- TiMoS$_{3}$Te (P3m1): r2SCAN+rVV10 density of states within about 0.2 eV of the Fermi energy 0.481 states/eV per atom, spin polarization near the Fermi level 62.48 %, largest atomic spin magnetic moment 0.488 μ_B
- LiMg (P4/mmm), using the LiBi cell parameters: PW91 density of states within about 0.2 eV of the Fermi energy 0.445 states/eV per atom
- ordered Cd$_{0.5}$Zn$_{0.5}$O (P4/mmm), under 1 GPa pressure: rev-vdW-DF2 density of states within about 0.2 eV of the Fermi energy 0.084 states/eV per atom
- ordered PtNiGe$_{0.5}$Si$_{1.5}$ (Pm), +0.8% isotropic strain within the (001) plane: DFT (PBEsol) density of states within about 0.2 eV of the Fermi energy 0.304 states/eV per atom, ΔE vs. the undeformed cell 1.349 meV/atom, direction-averaged in-plane stress σ$_{ip}$ (positive for tension) 2.148 GPa
- Ti$_{2}$Cd (I4/mmm): DFT (PBE) density of states within about 0.2 eV of the Fermi energy 0.629 states/eV per atom, Fermi velocity averaged over the Fermi surface 2.765 10⁵ m/s
- CrTiCN (P4/mmm): DFT (PBE) density of states within about 0.2 eV of the Fermi energy 0.710 states/eV per atom, Fermi velocity averaged over the Fermi surface 2.930 10⁵ m/s, spin polarization near the Fermi level 41.13 %, largest atomic spin magnetic moment 1.501 μ_B
- ordered Sr$_{0.5}$Ca$_{0.5}$ (R-3m): DFT (LDA) density of states within about 0.2 eV of the Fermi energy 1.263 states/eV per atom, Fermi velocity averaged over the Fermi surface 2.657 10⁵ m/s
- Ge$_{3}$Si$_{2}$C (P3m1), -0.5% isotropic strain within the (0001) plane: DFT (PBE) density of states within about 0.2 eV of the Fermi energy 0.084 states/eV per atom
- CoCuIn (P3m1), +1% isotropic strain within the (0001) plane: RPBE density of states within about 0.2 eV of the Fermi energy 0.744 states/eV per atom
- rock-salt InAs, +1.6% strain along the [110] axis, no transverse cell relaxation: DFT (PBEsol) density of states within about 0.2 eV of the Fermi energy 0.573 states/eV per atom, Fermi velocity averaged over the Fermi surface 8.368 10⁵ m/s, ΔE vs. the undeformed cell 2.022 meV/atom, uniaxial stress σ (positive in tension) 1.680 GPa
- Cd$_{2}$OTe (P3m1): DFT (PBE) (remark: doubtful) density of states within about 0.2 eV of the Fermi energy 0.251 states/eV per atom
- rhombohedral LaFeO$_{3}$, spin-paired calculation: DFT (LDA) density of states within about 0.2 eV of the Fermi energy 1.218 states/eV per atom
- InPbAsI$_{2}$ (P-6m2), using the YPbAsI$_{2}$ cell parameters: rVV10 (remark: doubtful) density of states within about 0.2 eV of the Fermi energy 0.222 states/eV per atom
- ordered W$_{0.5}$Mo$_{0.5}$ (P2/m), (001) in-plane biaxial strain of +3%, no out-of-plane cell relaxation: DFT (PBEsol) density of states within about 0.2 eV of the Fermi energy 0.551 states/eV per atom, ΔE vs. the undeformed cell 55.72 meV/atom, direction-averaged in-plane stress σ$_{ip}$ (positive for tension) 17.94 GPa
- CuZnAs (F-43m), +2% isotropic strain within the (001) plane: DFT (PBEsol) density of states within about 0.2 eV of the Fermi energy 0.123 states/eV per atom, ΔE vs. the undeformed cell 1.310 meV/atom, direction-averaged in-plane stress σ$_{ip}$ (positive for tension) 0.656 GPa
- MoTiS$_{2}$Se$_{2}$ (P3m1): optB86b-vdW (remark: doubtful) density of states within about 0.2 eV of the Fermi energy 0.207 states/eV per atom
- LiGaSSe, two-dimensional crystal: DFT (PBEsol) density of states within about 0.2 eV of the Fermi energy 1.101 states/eV per atom
- TiPt3Al2 (P-3m1): DFT (PBEsol) density of states within about 0.2 eV of the Fermi energy 0.540 states/eV per atom
- TiNiSi$_{2}$ (Pmn2$_{1}$): DFT (PBE) density of states within about 0.2 eV of the Fermi energy 0.359 states/eV per atom
- Hf$_{2}$ZrC$_{3}$ (I4/mmm): rSCAN density of states within about 0.2 eV of the Fermi energy 0.120 states/eV per atom
- CaF2-type NiSi$_{2}$: DFT (PBEsol) density of states within about 0.2 eV of the Fermi energy 0.298 states/eV per atom, Fermi velocity averaged over the Fermi surface 6.613 10⁵ m/s
- Ag$_{2}$CoIn$_{3}$Sn$_{2}$ (Pm): DFT (PBE) density of states within about 0.2 eV of the Fermi energy 0.550 states/eV per atom
- V$_{2}$Te$_{3}$ (R-3), +2% isotropic strain within the (0001) plane: DFT (PBE) density of states within about 0.2 eV of the Fermi energy 0.988 states/eV per atom, spin polarization near the Fermi level 92.85 %, largest atomic spin magnetic moment 2.070 μ_B, ΔE vs. the undeformed cell 4.762 meV/atom, direction-averaged in-plane stress σ$_{ip}$ (positive for tension) 1.556 GPa
- YNbSe$_{2}$Te$_{2}$ (P-6m2): rev-vdW-DF2 density of states within about 0.2 eV of the Fermi energy 0.992 states/eV per atom
- Sn$_{2}$CGe (P6$_{3}$mc), +2% isotropic strain within the (0001) plane: DFT (PBEsol) density of states within about 0.2 eV of the Fermi energy 0.182 states/eV per atom, ΔE vs. the undeformed cell 7.307 meV/atom, direction-averaged in-plane stress σ$_{ip}$ (positive for tension) 2.686 GPa
- NbMoSe$_{4}$ (P-6m2), -1.5% isotropic strain within the (0001) plane: DFT (PBEsol) density of states within about 0.2 eV of the Fermi energy 0.464 states/eV per atom
- PbGe (F-43m), +1.6% strain along the [111] axis, no transverse cell relaxation: DFT (LDA) density of states within about 0.2 eV of the Fermi energy 0.171 states/eV per atom, Fermi velocity averaged over the Fermi surface 8.267 10⁵ m/s, ΔE vs. the undeformed cell 2.088 meV/atom, uniaxial stress σ (positive in tension) 1.350 GPa
- Mo$_{6}$PtSi (Pm-3): DFT (PBEsol) (remark: doubtful) density of states within about 0.2 eV of the Fermi energy 0.436 states/eV per atom
- BiNb$_{2}$PS$_{4}$ (P-3m1): DFT (PBE) density of states within about 0.2 eV of the Fermi energy 0.311 states/eV per atom
- HfAu$_{2}$ (I4/mmm): DFT (LDA) density of states within about 0.2 eV of the Fermi energy 0.520 states/eV per atom, Fermi velocity averaged over the Fermi surface 3.076 10⁵ m/s
- MnSn2 (I4/mcm), +1% uniaxial strain along [100]: DFT (r2SCAN) density of states within about 0.2 eV of the Fermi energy 0.585 states/eV per atom, spin polarization near the Fermi level -17.47 %, largest atomic spin magnetic moment 3.119 μ_B [expt.: unstrained MnSn2 (tetragonal, I4/mcm): ordered moment = 2.3 μB (for Mn, neutron diffraction)]
- NbMo$_{3}$ (Cmmm): DFT (LDA) density of states within about 0.2 eV of the Fermi energy 0.504 states/eV per atom, Fermi velocity averaged over the Fermi surface 7.272 10⁵ m/s